Simulation summary

According to PBEsol, cubic LiCu3TiTe4 (lithium copper titanium telluride) (No. 215) has a formation energy from the elements of -0.40 eV atom⁻¹. According to MS1, hexagonal Ca2PdZnP2 (calcium palladium zinc phosphide) (No. 187) has a formation energy from the elements of -0.86 eV atom⁻¹. At the r2SCAN level, tetragonal Ta-V-Pd-Al compound TaVPd2Al2 (No. 115) shows a formation energy from the elements of -0.24 eV atom⁻¹. At the vdW-DF3-opt1 level, orthorhombic Au-Cu-Ga-Al compound AuCuGaAl (No. 67) (remark: doubtful: it includes the strain energy of another functional's geometry) shows a formation energy from the elements of -0.14 eV atom⁻¹. At the PBEsol level, triclinic Zn4SeS3Cl4 (No. 1) shows a formation energy from the elements of -0.76 eV atom⁻¹. According to r2SCAN, ScTiCu4ZnAl (P4/mmm) has a formation energy from the elements of -0.32 eV atom⁻¹. At the PET-OMat-S (machine-learned potential) level, SrAu2GeSn (Imm2) shows a formation energy from the elements of -0.51 eV atom⁻¹. At the PBEsol level, tetragonal Hf4ZnP (hafnium zinc phosphide) (No. 97) shows a formation energy from the elements of -0.65 eV atom⁻¹. At the SevenNet-l3i5 (machine-learned potential) level, Nb2Ru (P4/mmm) shows a formation energy from the elements of -0.18 eV atom⁻¹. At the HSE06 level, tetragonal Ca2CdSnN (calcium cadmium tin nitride) (No. 123) (remark: doubtful: it includes the strain energy of another functional's geometry) shows a formation energy from the elements of -0.45 eV atom⁻¹. According to r2SCAN, trigonal SnSi2Ge3 (No. 156) has a formation energy from the elements of 0.09 eV atom⁻¹. According to vdW-DF-cx, orthorhombic Ti-Nb-Al compound Ti2NbAl5 (No. 47) has a formation energy from the elements of -0.40 eV atom⁻¹.